Computed values

## N on O's site near the interface of amorphous Al2O3 on β-Ga2O3(-201), 5.9 Å on the β-Ga₂O₃ side of interface 1
TASK results
remark: one site in one model; the same calculation in HSE06 missed its lab check
(+1/0) charge-state transition level above the valence-band edge of β-Ga₂O₃: 0.53 eV
(0/-1) charge-state transition level above the valence-band edge of β-Ga₂O₃: 0.97 eV

## V_O near the a-SiO₂/β-Ga₂O₃(2̄01) interface, 0.9 Å from interface 2 on the β-Ga₂O₃ side, 3-fold Ga-coordinated site
r2SCAN meta-GGA results
remark: one site in one model; a metastable level in HSE06; the same calculation in HSE06 missed its lab check
(+1/0) charge-state transition level above the valence-band edge of β-Ga₂O₃: 1.06 eV